amorphous Al₂O₃ (bare surface), recoil ejection of O from the surface, O knocked outward at 0° to the surface normal, starting 0.71 Å below the highest atom, 3 O-Al bonds to the substrate, 1.11 nm² supercell at 0 K by r2SCAN meta-GGA (remark: a learned potential made the glass) -> average O-Al bond length to the surface before the kick 1.83 Å, q(O) of the kicked atom (Bader partitioning, before recoil) -1.64 e, mean partial charge from Bader analysis on the aluminum attached to it before momentum transfer 2.48 e